Computed values

gas-phase electron-impact dissociative ionization C2F3I + e⁻ → CFICF⁺ (rearranged) + F + 2e⁻, parent molecule: trifluoroiodoethylene
functional: CCSD(T)//ωB97X-D3(BJ)
Eth (thermochemical, 0 K): 14.33 eV

Ti (P63/mmc), close-packed steps (A and B in turn) on the (0001) surface, unreconstructed, one layer high, from the vicinal (01-19) surface with terraces 11.3 Å wide, mean of two alternating steps
functional: RPBE on rescaled PBEsol geometries
remark: such dipoles came out smaller than the few measured ones
electric dipole moment of one repeat length of step (positive for work function change ΔΦ < 0): 0.379 D

AlN (P63mc), 1/3[1-100](0001) slip, glide set, 3% tensile strain normal to the slip plane, including the work done against the constant normal stress
functional: PBEsol on r2SCAN geometries
remark: not checked against measurements
unstable stacking energy, atoms relaxed only perpendicular to the fault plane: 2116 mJ/m²
GSFE at full slip (normal relaxation only): 128 mJ/m²

bare amorphous InGaZnO4 substrate, C atom (in C6H15O3Si; bonded to 3 H and C; one of 3 alike) of reacted Si(OEt)4 (split into C6H15O3Si (on O and Zn) and C2H5O (on Zn)), surface coverage 0.86 nm⁻²
functional: r2SCAN ΔSCF on r2SCAN+rVV10 geometries
remark: not checked against measurements; one small patch, and a learned potential made the glass; other products may be lower
core-level C 1s binding-energy shift (relative to C bonded to 3 H and C in gaseous Si(OEt)4): 0.05 eV
initial-state part of the C 1s shift (relative to C bonded to 3 H and C in gaseous Si(OEt)4): 1.14 eV
final-state (screening) part of the C 1s shift (relative to C bonded to 3 H and C in gaseous Si(OEt)4): -1.09 eV

F-43m GaAs containing 3.4×10²⁰ cm⁻³ of Te_As defects (1.56% of As sites), periodic dopants in charge state q = 0, undoped lattice parameters from r2SCAN, w/o SOC
functional: LAK on r2SCAN geometries
remark: not checked against measurements
number of free electrons donated by each dopant atom: 1

In0.5Ga0.5P grown pseudomorphically on GaAs(001), mean line of the regular Ga atoms inside the In0.5Ga0.5P in a stack
functional: r2SCAN ΔSCF on HSE06 geometries
remark: one small model of the interface; the alloy is an ordered stand-in; includes this model's interface dipole
Ga 2p XPS peak shift toward higher binding energy from the average position inside the GaAs: 0.16 eV

bare W(110), MoO2Cl2 adsorbed on a full inhibitor layer of pyridine (bound by pyridine → C5H4N* + ½ H2; 4.7 per nm²), 1.48 nm² cell, gas at 10 Pa
functional: transition-state theory on rev-vdW-DF2//r2SCAN+rVV10
remark: not checked against measurements; it binds more strongly between the inhibitors; the adsorbed precursor is ionized, so this holds only at about one per cell; with estimated vibrations
log10 of the equilibrium site occupancy (fraction of sites) by the intact molecule at 400 °C, neglecting reactions: -7.2

an antiparallel bilayer of PtSe2 on HfS2 in AbC AcB stacking, sites lettered from the bottom, anions in capitals, strained to a common lattice
functional: rev-vdW-DF2 with spin-orbit coupling
remark: not checked against measurements
VBM at Γ relative to the vacuum level above: -5.560 eV
layer 1 character of the valence-band maximum (bottom layer = 1): 0.00 %
layer 2 character of the valence-band maximum (bottom layer = 1): 100 %
M-valley conduction band edge Ec relative to the vacuum level on the upper side: -5.311 eV
share of the CBM partial charge density in layer 1 from the bottom: 99 %
share of the CBM partial charge density in layer 2 from the bottom: 1 %